{"compound": "W(110) + (2×1)-O(3-fold hollow) at θ = 1/2", "system": "reaction Ru(EtCp)2 → C14H17Ru* + H* (by C-H scission, on the surface's metal atoms; Ru(EtCp)2 = bis(ethylcyclopentadienyl)ruthenium), 1.13 nm² cell", "method": "RPBE//r2SCAN+rVV10", "remark": "not checked against measurements", "reaction energy (from the separated reactants to the adsorbed products) [eV]": 0.94}
{"compound": "4H-SiC(0001), with one OH on each top Si atom", "system": "reaction Ru(PhEt)(Et-chd) → Ru(PhEt)* + Et-chd (with further changes of bonds; Ru(PhEt)(Et-chd) = (1-ethyl-1,4-cyclohexadiene)(ethylbenzene)ruthenium), 0.98 nm² cell", "method": "r2SCAN+rVV10", "remark": "not checked against measurements; on the hexagonally stacked one of this polytype's two terraces", "reaction energy (from the separated reactants to the separated products, with the surface annealed) [eV]": 1.50}
{"compound": "a-TiO₂ at 4.1 OH nm⁻² with surface-bound O-Ru(EtCp)* from the Ru(EtCp)(pyrrolyl) + O-H* ligand-exchange step with pyrrole elimination", "system": "reaction Ru(EtCp)* + H2 → RuH(EtCp)* + H* (with that H on an atom that held the fragment), 1.46 nm² cell", "method": "HSE06-D3(BJ)//r2SCAN+rVV10", "remark": "not checked against measurements; one patch of a glass that a learned potential made; the path runs on past a lower product", "reaction energy (from the separated reactants to the adsorbed products) [eV]": 0.80}
{"compound": "amorphous MoO3 with 4.1 OH per nm² (a model of molybdenum's native oxide), carrying the product of Mo(cht)(CO)3 → Mo(cht)(CO)2* + CO", "system": "reaction Mo(cht)(CO)2* + H2 → Mo(cht)(CO)(H2)* + CO, 1.46 nm² cell", "method": "optB88-vdW//r2SCAN+rVV10", "remark": "not checked against measurements; one patch of a glass that a learned potential made; the precursor's own reaction is doubtful", "reaction energy (from the separated reactants to the separated products) [eV]": 1.06}
{"compound": "bare Cu(111) surface", "system": "reaction AlH3(NMe3) → AlH3* + NMe3* (AlH3(NMe3) = trihydrido(trimethylamine)aluminium) at a full inhibitor layer of butanethiol (bound by BuSH → C4H9S* + ½ H2; 6.1 per nm²), less one molecule per cell,, 1.48 nm² cell", "method": "optB88-vdW//r2SCAN+rVV10", "remark": "not checked against measurements; other bonds change too", "reaction energy (from the separated reactants to the adsorbed products) [eV]": -0.64}
{"compound": "pristine (100) surface of TiN", "system": "reaction Mo(CO)6 → Mo(CO)5* + CO* at a full inhibitor layer of benzotriazole (bound by benzotriazole → C6H4N3* + ½ H2; 5.0 per nm²), less one molecule per cell,, 1.78 nm² cell", "method": "rev-vdW-DF2//r2SCAN+rVV10", "remark": "not checked against measurements; a structure isn't fully relaxed", "reaction energy (from the separated reactants to the adsorbed products) [eV]": 1.88}
{"compound": "disordered RuO₂ layer on Ru(0001), with 3.8 OH per nm² (a model of ruthenium's native oxide)", "system": "reaction Ti(NMe2)4 → Ti(NMe2)3* + NMe2* (Ti(NMe2)4 = tetrakis(dimethylamido)titanium), 1.57 nm² cell", "method": "r2SCAN+rVV10", "remark": "not checked against measurements; one patch of a glass that a learned potential made; other bonds change too", "reaction energy (from the separated reactants to the adsorbed products, with the surface annealed) [eV]": -2.72}
{"compound": "α-cristobalite SiO2(101) with 4.9 single silanols per nm²", "system": "reaction O-H* + Hf(MeCp)2Me(OMe) → O-Hf(MeCp)2(OMe)* + CH4 (Hf(MeCp)2Me(OMe) = methoxo(methyl)bis(methylcyclopentadienyl)hafnium), 1.63 nm² cell", "method": "optB88-vdW//r2SCAN+rVV10", "remark": "not checked against measurements", "reaction energy (from the separated reactants to the separated products) [eV]": -2.60}
{"compound": "amorphous HfO2 with 6.7 OH per nm²", "system": "reaction O-[C4H12NSi]* + MoO2Cl2 → O-MoOCl2(O[C4H12NSi])* at a full inhibitor layer of bis(dimethylamino)dimethylsilane (bound by SiMe2(NMe2)2 + H* → SiC4H12N* + C2H7N; 1.7 per nm²), 1.19 nm² cell", "method": "rev-vdW-DF2//r2SCAN+rVV10", "remark": "not checked against measurements; one patch of a glass that a learned potential made", "reaction energy (from the separated reactants to the adsorbed products) [eV]": -0.86}
{"compound": "amorphous InGaZnO4 with 6.9 OH per nm²", "system": "reaction O-H* + Hf(NEtMe)4 → O-Hf(NEtMe)3* + HNEtMe (Hf(NEtMe)4 = tetrakis(ethylmethylamido)hafnium), 2.33 nm² cell", "method": "rev-vdW-DF2//r2SCAN+rVV10", "remark": "not checked against measurements; one patch of a glass that a learned potential made; other bonds change too; the slab has a lower form", "reaction energy (from the separated reactants to the adsorbed products) [eV]": -2.89, "reaction energy (from the separated reactants to the separated products) [eV]": -1.94, "desorption energy of the gaseous product [eV]": 0.95}
{"compound": "hydroxylated hexagonal La2O3(0001), with 10.0 OH per nm²", "system": "reaction O-H* + MoO2Cl2 → O-MoOCl2(OH)*, 1.20 nm² cell", "method": "rev-vdW-DF2//r2SCAN+rVV10", "remark": "not checked against measurements; other bonds change too; the slab has a lower form; the surface has many forms, and lower ones may exist", "reaction energy (from the separated reactants to the adsorbed products) [eV]": -2.01}
{"compound": "Si₀.₅Ge₀.₅(100) surface with each dimer's Si bearing OH and its Ge bearing H, on alternate sides of the dimer row", "system": "reaction O-H* + MoCl5 → O-MoCl4* + HCl at a full inhibitor layer of (dimethylamino)trimethylsilane (bound by SiMe3(NMe2) + H* → SiC3H9* + C2H7N; 3.3 per nm²), less one molecule per cell,, 1.22 nm² cell", "method": "HSE06-D3(BJ)//r2SCAN+rVV10", "remark": "not checked against measurements; one random arrangement of the alloy", "reaction energy (from the separated reactants to the adsorbed products) [eV]": -1.06, "reaction energy (from the separated reactants to the separated products) [eV]": -1.01}
{"compound": "Mo(110), with half a layer of O in threefold hollows (2×1)", "system": "reaction MoO2Cl2 → MoOCl2* + O* at a full inhibitor layer of aniline (bound by aniline → C6H6N* + ½ H2; 3.9 per nm²), 1.82 nm² cell", "method": "rev-vdW-DF2//r2SCAN+rVV10", "remark": "not checked against measurements", "reaction energy (from the separated reactants to the adsorbed products) [eV]": 0.05}
{"compound": "bare Co(0001)", "system": "reaction Mo(PhEt)2 → Mo(PhEt)* + PhEt* (Mo(PhEt)2 = bis(ethylbenzene)molybdenum), 1.47 nm² cell", "method": "RPBE//r2SCAN+rVV10", "remark": "not checked against measurements; a structure isn't fully relaxed", "reaction energy (from the separated reactants to the adsorbed products) [eV]": 0.09}
{"compound": "bare Ru(0001)", "system": "reaction HfCp(NMe2)3 → C11H22HfN3* + H* (by C-H scission; HfCp(NMe2)3 = (cyclopentadienyl)tris(dimethylamido)hafnium) at a full inhibitor layer of butyl(dimethylamino)dimethylsilane (bound by SiMe2(nBu)(NMe2) → SiC8H20N* + ½ H2; 1.9 per nm²), less one molecule per cell,, 1.57 nm² cell", "method": "rev-vdW-DF2//r2SCAN+rVV10", "remark": "not checked against measurements; the inhibitors move aside, over an unknown barrier", "reaction energy (from the separated reactants to the adsorbed products) [eV]": -1.83}
{"compound": "clean (111) face of CoSi₂ exposing a Si-Co-Si triple layer", "system": "reaction aniline → C6H6N* + H* (by C-H scission), 1.10 nm² cell", "method": "optB88-vdW//r2SCAN+rVV10", "remark": "not checked against measurements", "reaction energy (from the separated reactants to the adsorbed products, with the surface annealed) [eV]": -0.65}
{"compound": "bare (001) face of TiSi₂ in the C54 structure (Strukturbericht notation)", "system": "reaction C5H7O2* + H2 → Hacac + H* at a full inhibitor layer of acetylacetone (enol) (bound by Hacac → C5H7O2* + H*; 2.6 per nm²), 1.57 nm² cell", "method": "RPBE//r2SCAN+rVV10", "remark": "r2SCAN+rVV10 missed its lab check on layers' densities and losses; the slab has a lower form", "reaction energy (from the separated reactants to the separated products) [eV]": 0.98}
{"compound": "a-Si₃N₄ with 4.3 NH₂/nm² and 4.3 NH/nm²", "system": "reaction N-H* + Hf(NMe2)4 → N-Hf(NMe2)3* + HNMe2 (Hf(NMe2)4 = tetrakis(dimethylamido)hafnium) at a full inhibitor layer of 1,2-ethanedithiol (bound by ethanedithiol + NH2* → C2H5S2* + NH3; 3.4 per nm²), 1.16 nm² cell", "method": "ωB97M-V//r2SCAN+rVV10", "remark": "not checked against measurements; its edge-sharing tetrahedra may be unusually reactive; one patch of a glass that a learned potential made; the reference layer relaxed to a lower form; the slab has a lower form", "reaction energy (from the separated reactants to the adsorbed products) [eV]": 0.55}
{"compound": "native oxide of tungsten, modeled as amorphous WO₃ with 4.1 OH per nm²", "system": "reaction O-H* + Ru(EtCp)2 → O-Ru(EtCp)* + EtCpH (Ru(EtCp)2 = bis(ethylcyclopentadienyl)ruthenium) at a full inhibitor layer of 3-hexyne (bound by hexyne + H* → C6H11*; 2.7 per nm²), less one molecule per cell,, 1.46 nm² cell", "method": "rev-vdW-DF2//r2SCAN+rVV10", "remark": "not checked against measurements; one patch of a glass that a learned potential made", "reaction energy (from the separated reactants to the adsorbed products) [eV]": 1.15}
{"compound": "Si(100)-(2×1), with one H on each dimer atom, carrying the product of MoOF4 → MoOF4* (with new covalent bonds, with further changes of bonds)", "system": "reaction MoF4(μ-O)* + H2 → MoHF3(μ-O)* + HF, 1.18 nm² cell", "method": "optB88-vdW//r2SCAN+rVV10", "remark": "not checked against measurements; other bonds change too; the precursor's own reaction is doubtful", "reaction energy (from the separated reactants to the adsorbed products) [eV]": 0.42, "reaction energy (from the separated reactants to the separated products) [eV]": 0.74, "desorption energy of the gaseous product [eV]": 0.31}
{"compound": "hydroxylated w-ZnO(0001) with 5.6 bridging OH nm⁻²", "system": "reaction O-[C3H9Si]* + HfCl4 → O-HfCl3* + [C3H9Si]Cl at a full inhibitor layer of (dimethylamino)trimethylsilane (bound by SiMe3(NMe2) + H* → SiC3H9* + C2H7N; 2.8 per nm²), 1.44 nm² cell", "method": "HSE06-D3(BJ)//r2SCAN+rVV10", "remark": "not checked against measurements; the polar slab has an unscreened field", "reaction energy (from the separated reactants to the separated products) [eV]": -1.78}
{"compound": "bare cubic TaN(100), distorted", "system": "reaction MoCl5 → MoCl4* + Cl* at a full inhibitor layer of pyridine (bound by pyridine → C5H4N* + ½ H2; 5.2 per nm²), less one molecule per cell,, 1.54 nm² cell", "method": "r2SCAN+rVV10", "remark": "not checked against measurements; the ideal slab's distortion is peculiar to this cell", "reaction energy (from the separated reactants to the adsorbed products) [eV]": -3.06}
{"compound": "a-Al₂O₃ (7.2 OH/nm²)", "system": "reaction C11H19O2* + H2 → Hthd + H* at a full inhibitor layer of 2,2,6,6-tetramethyl-3,5-heptanedione (enol) (bound by Hthd + OH* → C11H19O2* + H2O; 1.8 per nm²), 1.11 nm² cell", "method": "ωB97M-V//r2SCAN+rVV10", "remark": "r2SCAN+rVV10 missed its lab check on layers' densities and losses; one patch of a glass that a learned potential made; the slab has a lower form", "reaction energy (from the separated reactants to the adsorbed products) [eV]": 1.84, "reaction energy (from the separated reactants to the separated products) [eV]": 2.69, "desorption energy of the gaseous product [eV]": 0.85}
{"compound": "Ge(100)-2×1:H, with a single H on every dimer atom", "system": "reaction Ru(EtCp)2 → Ru(EtCp)* + EtCp* (with further changes of bonds; Ru(EtCp)2 = bis(ethylcyclopentadienyl)ruthenium), 1.28 nm² cell", "method": "r2SCAN+rVV10", "remark": "not checked against measurements; other bonds change too", "reaction energy (from the separated reactants to the adsorbed products, with the surface annealed) [eV]": 0.37}
{"compound": "bare Rh(111) surface", "system": "reaction C4H9S* → C4H9* + S* at a full inhibitor layer of butanethiol (bound by BuSH → C4H9S* + ½ H2; 7.0 per nm²), 0.99 nm² cell", "method": "r2SCAN+rVV10", "remark": "this method missed its lab check on layers' densities and losses; r2SCAN+rVV10's magnetism here may be an artefact; the products may lie far above their lowest places", "reaction energy (to the adsorbed products) [eV]": 1.32}